ωB97M-V/SMD//B3LYP-D4 run on the second transition state in the aqueous cleavage of the W-O bond of WO2(OH)-OWO2OH (a cluster model of WO3) by HF2⁻, 4 further explicit waters, etchant at 1 mol/L, a path on which the metal first binds the new group; at this point: W-F forms finished: W-O Wiberg bond order (bond to the leaving group) = 0.80, IAO charge on the central W atom = 2.11 e, IAO partial charge of the leaving oxygen atom = -0.83 e